β-Si3N4(0001) with 6.0 NH2 and 6.0 NH per nm², reaction Al-N-H* + AlCl3 → Al-N-AlCl2* + HCl (next cycle's ligand exchange; following N-H* + AlMe3 → N-AlMe2* + CH4 and then N-AlMe2* + NH3 → N-AlMe(NH2)* + CH4 and then N-AlMe(NH2)* + NH3 → N-Al(NH2)2* + CH4; the grafted Al is bonded to one N and two NH2 of the surface), 1.50 nm² cell by r2SCAN+rVV10 -> theoretical energy gap of the unreacted thin slab including surface states 3.64 eV, theoretical final-state band gap Eg of the thin slab (with surface states, without any gas-phase product) 3.88 eV
Ge(100)(2×1) with two H atoms per dimer (one on each Ge), etch step (*Ge)2GeBr2 → the surface without it + GeBr2(g) (GeBr2 leaving; once the site has reacted with 1 HBr), supercell cross-section 1.28 nm² by HSE06-D3(BJ)//r2SCAN+rVV10 (remark: its k-points omit Γ, so the gap may be too wide) -> theoretical E_gap (thin slab, incl. surface states, before reaction) 1.85 eV, slab valence band maximum (VBM) including surface states, relative to vacuum, before reaction -5.41 eV, slab LUMO energy vs. vacuum before the reaction step -3.57 eV, theoretical electronic gap of the thin product slab (surface states included, no gas-phase products present) 0.73 eV, vacuum-referenced energy of the slab's highest occupied state after reaction and desorption of any volatile product -5.23 eV, bottom of the slab's unoccupied states relative to vacuum at the end of the step, with any evolved gas removed -4.50 eV
Si(111), with one Cl on each top Si atom, etch step (*Si)3SiCl + H2O(g) → (*Si)2SiCl(OH) + *SiH (H2O breaking the Si-Si back bond), 1.15 nm² cell by HSE06-D3(BJ)//r2SCAN+rVV10 (remark: its k-points omit Γ, so the gap may be too wide) -> theoretical E_gap (thin slab, incl. surface states, before reaction) 1.76 eV, slab valence band maximum (VBM) including surface states, relative to vacuum, before reaction -6.33 eV, slab LUMO energy vs. vacuum before the reaction step -4.57 eV, theoretical thin-slab band gap including surface states with the products adsorbed 1.85 eV
amorphous SiO2 with a surface OH density of 4.1 nm⁻², reaction O-H* + O-PO(OMe)2* → (O)2PO(OMe)* + MeOH (later ligand exchange; following O-H* + PO(OMe)3 → O-PO(OMe)2* + MeOH; the grafted P is bonded to one O of the surface), slab area 1.45 nm² per cell by HSE06-D3(BJ)//r2SCAN+rVV10 (remark: one patch of a glass that a learned potential made) -> theoretical energy gap of the unreacted thin slab including surface states 7.28 eV, highest occupied orbital energy E_HOMO of the unreacted slab (vacuum level at zero) -8.69 eV, energy of the slab's lowest unoccupied state relative to the vacuum level before reaction -1.41 eV, theoretical E_gap (thin slab, incl. surface states, TS) 6.49 eV, theoretical final-state band gap Eg of the thin slab (with surface states, without any gas-phase product) 7.23 eV, vacuum-referenced highest occupied level of the reacted slab once any volatile product has desorbed -8.68 eV
otherwise clean Si(001)-2×1, reaction CH3* + H* → CH4(g) (recombinative desorption) at facing atoms of two dimer rows (Si-CH3 and Ge-H), 2.36 nm² cell by HSE06-D3(BJ)//r2SCAN+rVV10 (remark: a bare dimer is flat rather than buckled in some state; its k-points omit Γ, so the gap may be too wide) -> theoretical energy gap of the unreacted thin slab including surface states 0.94 eV, highest occupied orbital energy E_HOMO of the unreacted slab (vacuum level at zero) -5.24 eV, energy of the slab's lowest unoccupied state relative to the vacuum level before reaction -4.30 eV, theoretical E_gap (thin slab, incl. surface states, TS) 0.80 eV, theoretical final-state band gap Eg of the thin slab (with surface states, without any gas-phase product) 0.95 eV, vacuum-referenced highest occupied level of the reacted slab once any volatile product has desorbed -5.48 eV
hydroxylated monoclinic HfO2(-111) surface bearing 2.3 terminal OH and 2.3 bridging OH per nm², reaction OH* + EtOH → OEt* + H2O (surface group's replacement), slab area 1.31 nm² per cell by HSE06-D3(BJ)//r2SCAN+rVV10 -> theoretical energy gap of the unreacted thin slab including surface states 5.93 eV, highest occupied orbital energy E_HOMO of the unreacted slab (vacuum level at zero) -7.75 eV, energy of the slab's lowest unoccupied state relative to the vacuum level before reaction -1.82 eV, theoretical final-state band gap Eg of the thin slab (with surface states, without any gas-phase product) 5.46 eV, vacuum-referenced highest occupied level of the reacted slab once any volatile product has desorbed -7.01 eV, position of the reacted slab's lowest empty electronic state relative to E_vac after release of any product gas -1.55 eV